Calculated properties

Q: What does DFT (r2SCAN) give for Rh6IrPd (space group C2/m)?
A: The states at the Fermi level is 1.19 per eV per atom.

Q: What does DFT (r2SCAN) give for Co6NiPd (space group C2/m)?
A: The states at the Fermi level is 0.62 per eV per atom.

Task: estimate the r2SCAN+rVV10 result for Rb2CeThS4 (space group P2/m).
Answer: states at the Fermi level 0.62 per eV per atom

Task: estimate the DFT (r2SCAN) result for Ca2Zn3Al5 (space group Ibam).
Answer: states at the Fermi level 0.30 per eV per atom

Q: What does DFT (r2SCAN) give for La4NS3 (space group I4/mmm)?
A: The states at the Fermi level is 0.45 per eV per atom.

Task: estimate the DFT (r2SCAN) result for MgZn2Al6 (space group C2/m).
Answer: states at the Fermi level 0.36 per eV per atom

Task: estimate the DFT (r2SCAN) result for CaFeNiGe2 (space group I-4m2).
Answer: states at the Fermi level 0.46 per eV per atom

Task: estimate the DFT (r2SCAN) result for Ca2Ni2Ir (space group C2/c).
Answer: states at the Fermi level 0.60 per eV per atom

Q: What does DFT (r2SCAN) give for Rh4IrZn (space group Pmmm)?
A: The states at the Fermi level is 1.21 per eV per atom.

Q: What does DFT (r2SCAN) give for Sc6RuIn3 (space group P21/m)?
A: The states at the Fermi level is 0.51 per eV per atom.

Task: estimate the DFT (r2SCAN) result for Ti3Ta2Nb2 (space group C2/m).
Answer: states at the Fermi level 1.24 per eV per atom

Q: What does DFT (r2SCAN) give for W2Cr3B4 (space group P21/c)?
A: The states at the Fermi level is 0.55 per eV per atom.